Computed values

DD-PBE0 on HSE06 geometries gives an indium-for-gallium substitution complexed with a manganese-for-gallium substitution in wurtzite GaN (charge +1, spin 3/2, about C1 symmetry, nucleus: Ga with 4 N at 1.92 to 1.95 Å, 3.26 Å from the atom with the most spin) (remark: the isotropic part lacks core polarization) an isotropic hf interaction constant a of ⁶⁹Ga of 26.2 MHz and a ⁶⁹Ga anisotropic hyperfine parameter b (A∥ = a + 2b) of 2.03 MHz.